DFT results

Crystal; Space group; System; Theory; Remark; Equilibrium activation energy of diffusion by Sc vacancies, from its most stable site (Sc-rich) [eV]; Equilibrium activation energy of diffusion by Al vacancies, from its most stable site (Sc-rich) [eV]; Equilibrium activation energy of diffusion by Sc vacancies, from its most stable site (Al-rich) [eV]; Equilibrium activation energy of diffusion by Al vacancies, from its most stable site (Al-rich) [eV]
cubic ScAl; Pm-3m; Na impurity, rich limits set by the pure elements or spontaneous vacancies, ignoring other compounds; RPBE on r2SCAN geometries; "the same calculation in r2SCAN missed its lab check; this route is in doubt"; 3.09; 2.93; 1.65; 4.94